Crystal; System; Method; Remark; ΔE_seg for the lowest-energy segregation site, bulk RuAl substitutional reference (negative = attractive) [eV]
Cu substituting for Ru at the Σ3 (111)[1-10] symmetric tilt grain boundary in CsCl-type RuAl; one solute atom per 0.62 nm²; RPBE; not checked against measurements; 0.11
Al substituting for Ru at the coincidence interface of RuAl(110) with Si-terminated 3C-SiC(111); one antisite atom per 1.64 nm², matched at 13:20 surface cells, rotated by 16.1°, SiC strained by 0.8% and -1.3%; DFT-PBEsol; "not checked against measurements; an idealized interface, with no sites tried inside the SiC"; -0.53
S_Ru substitutional defect at the coincidence-site interface of RuAl(110) and Ta-terminated WC-structured TaN(0001); one solute atom per 1.51 nm², matched at 6:10 surface cells, rotated by 24.7°, TaN strained by 1.6% and -0.5%; DFT-r2SCAN; "not checked against measurements; an idealized interface, with no sites tried inside the TaN; the solute relaxes over 1 Å off that site"; -1.39
Mn substituting for Ru at the metastable form of the coincidence interface of RuAl(110) with O-terminated α-quartz SiO2(0001); one solute atom per 1.26 nm², matched at 10:6 surface cells, rotated by 0°, SiO2 strained by 1.1% and -1%; DFT-r2SCAN; "not checked against measurements; an idealized interface, with no sites tried inside the SiO2; the partner has distorted; the clean interface may be only metastable; the host has moments that may be an artifact; the interface was relaxed in a higher electronic state"; -1.81
Si_Al substitutional defect at the coincidence-site interface of RuAl(110) and TiN(111) with Ti termination of TiN; one solute atom per 1.64 nm², matched at 13:21 surface cells, rotated by 11.3°, TiN strained by 1.7% and -1.2%; DFT-r2SCAN; "not checked against measurements; an idealized interface, with no sites tried inside the TiN"; -0.27